First-principles data

According to r2SCAN+rVV10, a Cu(110) contact to 1L-α-In2Se3 (tetrahedral In down) has a unrelaxed work of separation of 0.904 J/m², a spacing of 2.31 Å, a work function of the contact of 4.48 eV and a change of vacuum level on adding the sheet of 1.04 eV.

At the r2SCAN+rVV10 with HSE06 band edges level, I4/mmm Sr4P2O(101) on P-3m1 CaMg2Sb2(10-11) shows a valence offset (film less substrate) of -1.12 eV and a conduction offset (film less substrate) of -0.394 eV.

According to r2SCAN+rVV10, P42/nmc HfO2(100) on Pnna GeAsSe(001), fit 2 has a work of separation of 0.433 J/m², a shortest distance across of 3.00 Å and an interface dipole of 0.276 eV.

At the HSE06 + SOC level, the In0.6875Al0.25Ga0.0625As–Al0.0625Ga0.9375As0.0625Sb0.9375 heterointerface on InP(001) shows an electron barrier from the first layer into the second of 0.667 eV, a hole barrier from the first layer into the second of -0.865 eV, a calculated first layer's gap of 0.911 eV and a calculated second layer's gap of 0.713 eV.